Computed values

Q: What does hybrid DFT (HSE06) give for yttrium replacing zirconium adjacent to an oxygen-site vacancy in monoclinic ZrO2 (charge 0, spin 1/2, on the O site with 3 Zr at a mean 2.09 Å, about C1 symmetry, nucleus: O with 3 Zr at 2.05 to 2.20 Å, 3.77 Å from the atom with the most spin)?
A: The ¹⁷O Fermi contact term is -5.35 MHz, the anisotropic part b of the ¹⁷O hyperfine interaction (A∥ = a_iso + 2b) is -1.41 MHz, the eQV_zz/h at the ¹⁷O nucleus is 1.04 MHz, the asymmetry parameter of the electric-field-gradient (EFG) tensor is 0.87, the N↑ − N↓ in the atom's Voronoi cell is 0.035 electrons and the s-projected spin magnetization within the atom's PAW sphere is 0.001 electrons.

Task: estimate the hybrid DFT (HSE06) result for La on Hf's site next to Y on Hf's site in HfO2 (Pca21) (charge -1, spin 1/2, about C1 symmetry, nucleus: O with 1 Hf at 2.06 Å, 1 O at 2.12 Å, 1 Y at 2.23 Å and 1 La at 2.29 Å, with the most spin) (remark: this charge is never the stable one; the electron may be partly the host's own).
Answer: ¹⁷O Fermi contact term -57.2 MHz, anisotropic part b of the ¹⁷O hyperfine interaction (A∥ = a_iso + 2b) -91.6 MHz, eQV_zz/h at the ¹⁷O nucleus -9.79 MHz, asymmetry parameter of the electric-field-gradient (EFG) tensor 0.14, N↑ − N↓ in the atom's Voronoi cell 0.560 electrons and s-projected spin magnetization within the atom's PAW sphere 0.011 electrons